* HgZnTe2 in P-4m2: r2SCAN+rVV10 shifted to the HSE06 gap calculated absorption threshold measured from the band-gap energy 0.05 eV, absorption threshold for vertical transitions at α = 10 μm⁻¹ 2.24 eV, coefficient of direct absorption for 589 nm light 7.4 per μm, photovoltaic efficiency limit of a 0.5 μm film from direct optical transitions 28.8 %
* La6N3S4Br in Pnma: r2SCAN shifted to the HSE06 gap calculated absorption threshold measured from the band-gap energy 0.52 eV, absorption threshold for vertical transitions at α = 10 μm⁻¹ 3.50 eV, coefficient of direct absorption for 589 nm light 0.00 per μm, photovoltaic efficiency limit of a 0.5 μm film from direct optical transitions 7.0 %